Calculated properties

formula, space group, theory, result
Sc3AlC, P63/mmc, LDA, formation energy -0.54 eV per atom
Ti2Co3Al, Cmmm, PBEsol, bulk modulus 184 GPa
HfZrS3Se, Cm, r2SCAN+D3(BJ), formation energy -1.80 eV per atom
Ba4SiGe3O12, P1, HSE06, computed band gap 5.49 eV